formula & symmetry & method & remark & energy of mixing from HfZr3O8 and HfSn3O8 in the P-42m structure [meV/atom] \\
\hline
HfZr₂SnO₈ & P4̄2m, no. 111 & r2SCAN & doubtful: it includes the strain energy of another functional's geometry & -16.26 \\